Relaxed structures from a DFT study of a free-standing (110) film of 8 cation layers cut from polar orthorhombic (Pca21) ZrO2; polar axis c, with 4 H2O taken up on each face per 37 Å² cell

They can include metastable forms, forms that only their symmetry keeps from distorting, and reference structures, such as a clean host or a free molecule. Many lattices were held, and may come from another functional. Learned potentials proposed many of the starting structures, and made any amorphous part.

A film (16 H, 40 O and 16 Zr atoms), relaxed in r2SCAN+rVV10:
72
Lattice="5.0847 0 0 0 7.3097 0 0 0 31.8" pbc="T T F"
H 0.383 3.221 7.023
O 3.774 5.982 7.127
H 3.053 6.594 7.329
H 0.087 7.111 7.268
H 2.825 4.377 7.354
O 0.817 0.318 7.684
H 0.539 1.3 7.681
O 2.667 3.478 7.712
O 0.096 2.825 7.854
H 3.625 3.189 7.861
H 4.125 5.714 8.032
H 3.33 1.3 8.59
O 3.151 0.706 9.325
O 5.048 5.347 9.324
Zr 1.214 3.631 9.569
O 2.406 5.394 9.659
Zr 1.202 7.031 9.819
O 0.567 1.716 10.187
O 3.059 3.192 10.595
Zr 3.778 5.211 11.142
Zr 3.833 1.484 11.312
O 0.475 4.054 11.512
O 5.054 6.878 11.51
O 2.521 7.127 11.552
O 5.081 1.755 12.992
O 3.057 4.674 12.989
O 2.542 1.921 13.133
Zr 1.263 0.049 13.258
Zr 1.249 3.586 13.358
O 0.547 5.545 13.869
O 3.093 7.054 14.334
Zr 3.795 1.722 14.842
Zr 3.794 5.247 14.955
O 5.071 3.395 15.082
O 0.549 0.635 15.192
O 2.528 3.547 15.224
O 5.072 5.561 16.628
O 3.092 1.159 16.668
O 2.531 5.712 16.777
Zr 1.251 3.86 16.902
Zr 1.254 0.076 17.014
O 0.551 2.051 17.52
O 3.087 3.559 17.984
Zr 3.797 5.522 18.497
Zr 3.808 1.749 18.596
O 0.001 7.189 18.717
O 2.541 0.045 18.882
O 0.508 4.42 18.86
O 5.054 1.971 20.32
O 2.504 2.215 20.345
O 3.006 5.07 20.328
Zr 1.294 0.308 20.555
Zr 1.242 3.9 20.716
O 0.488 5.913 21.217
O 3.062 0.087 21.778
Zr 3.734 2.081 22.035
O 4.976 3.702 22.225
Zr 3.753 5.43 22.299
O 2.512 3.754 22.49
O 0.557 1.06 22.613
H 0.417 0.246 23.15
H 0.907 2.068 23.857
O 0.016 6.027 23.907
H 1.475 5.951 24.034
O 2.507 6.01 24.126
O 3.462 1.717 24.32
H 1.058 3.51 24.287
H 2.691 6.951 24.27
H 2.638 2.177 24.646
O 1.006 2.625 24.685
H 4.244 2.093 24.777
H 4.685 6.084 24.772

A film (16 H, 40 O and 16 Zr atoms), relaxed in r2SCAN+rVV10:
72
Lattice="5.0847 0 0 0 7.3097 0 0 0 31.8" pbc="T T F"
H 5.017 3.859 7.034
O 4.005 5.849 7.01
H 3.1 6.179 6.997
H 2.135 2.763 7.079
H 0.008 7.024 7.248
O 0.769 0.271 7.601
H 0.478 1.202 7.566
O 4.98 3.119 7.658
H 3.931 3.063 7.822
O 2.526 2.96 7.934
H 4.163 5.594 7.97
H 3.018 1.442 8.675
O 3.11 0.7 9.306
O 5.059 5.35 9.313
Zr 1.22 3.646 9.548
O 2.431 5.383 9.588
Zr 1.215 7.032 9.784
O 0.515 1.728 10.054
O 3.04 3.198 10.609
Zr 3.776 5.21 11.113
Zr 3.819 1.469 11.269
O 0.475 4.056 11.494
O 5.055 6.892 11.469
O 2.514 7.099 11.531
O 5.082 1.751 12.947
O 3.057 4.673 12.966
O 2.539 1.908 13.102
Zr 1.256 0.042 13.234
Zr 1.251 3.578 13.33
O 0.542 5.54 13.841
O 3.091 7.049 14.307
Zr 3.793 1.715 14.81
Zr 3.791 5.24 14.924
O 5.071 3.388 15.051
O 0.545 0.63 15.163
O 2.527 3.538 15.196
O 3.088 1.154 16.636
O 5.069 5.555 16.603
O 2.529 5.705 16.746
Zr 1.249 3.853 16.874
Zr 1.252 0.069 16.988
O 0.548 2.045 17.49
O 3.086 3.553 17.956
Zr 3.794 5.516 18.467
Zr 3.8 1.741 18.565
O 5.082 7.186 18.696
O 0.516 4.421 18.832
O 2.54 0.033 18.852
O 5.057 1.996 20.267
O 2.514 2.202 20.33
O 3.019 5.037 20.304
Zr 1.278 0.316 20.53
Zr 1.236 3.885 20.685
O 0.499 5.896 21.187
O 3.061 0.056 21.741
Zr 3.759 2.063 22.015
O 4.975 3.711 22.21
Zr 3.764 5.448 22.25
O 0.57 1.085 22.493
O 2.519 3.745 22.487
H 0.478 0.343 23.124
H 1.627 3.503 23.828
O 5.07 6.132 23.864
H 1.391 6.032 23.976
O 2.44 5.979 24.14
H 3.019 0.582 24.232
O 3.312 1.513 24.196
H 2.552 2.071 24.55
H 4.679 6.332 24.718
H 0.561 2.923 24.803
O 1.468 3.249 24.789
H 2.478 5.239 24.764

A film (16 H, 40 O and 16 Zr atoms), relaxed in r2SCAN+rVV10:
72
Lattice="5.0847 0 0 0 7.3097 0 0 0 32.4" pbc="T T F"
H 3.531 5.217 6.994
H 2.077 2.917 7.353
O 3.506 6.109 7.361
H 1.729 6.915 7.415
H 0.137 6.801 7.527
O 0.927 0.011 7.81
H 0.097 2.116 7.914
O 5.013 3.067 8.004
H 3.979 3.13 8.094
O 2.525 3.069 8.189
H 3.486 5.921 8.33
H 3.006 1.471 8.971
O 3.099 0.715 9.582
O 5.066 5.347 9.645
Zr 1.214 3.665 9.832
O 2.452 5.395 9.878
Zr 1.205 7.026 10.113
O 0.519 1.705 10.346
O 3.039 3.196 10.906
Zr 3.787 5.198 11.418
Zr 3.821 1.473 11.568
O 0.479 4.038 11.8
O 5.046 6.889 11.792
O 2.511 7.098 11.827
O 5.081 1.75 13.25
O 3.064 4.665 13.273
O 2.541 1.903 13.402
Zr 1.258 0.041 13.541
Zr 1.254 3.574 13.635
O 0.549 5.536 14.148
O 3.097 7.046 14.607
Zr 3.796 1.712 15.11
Zr 3.794 5.236 15.23
O 5.073 3.386 15.357
O 0.551 0.631 15.465
O 2.53 3.531 15.5
O 3.094 1.148 16.938
O 5.073 5.557 16.904
O 2.532 5.703 17.046
Zr 1.252 3.852 17.176
Zr 1.255 0.067 17.292
O 0.554 2.043 17.795
O 3.094 3.553 18.255
Zr 3.798 5.515 18.768
Zr 3.802 1.737 18.863
O 0 7.185 19
O 0.523 4.423 19.132
O 2.54 0.03 19.154
O 5.054 1.99 20.577
O 2.505 2.2 20.611
O 3.023 5.05 20.604
Zr 1.279 0.306 20.835
Zr 1.248 3.892 20.986
O 0.496 5.893 21.495
O 3.064 0.074 22.054
Zr 3.749 2.063 22.291
O 4.998 3.693 22.526
Zr 3.76 5.424 22.572
O 0.558 1.063 22.822
O 2.527 3.744 22.76
H 0.465 0.308 23.433
H 0.936 3.166 24.071
O 5.073 6.017 24.214
H 1.442 5.961 24.311
O 2.476 6.026 24.401
H 2.644 6.977 24.49
O 3.465 1.767 24.593
H 2.674 2.287 24.874
H 4.266 2.172 24.99
O 0.961 2.978 25.04
H 4.624 6.17 25.05
H 0.988 3.871 25.406
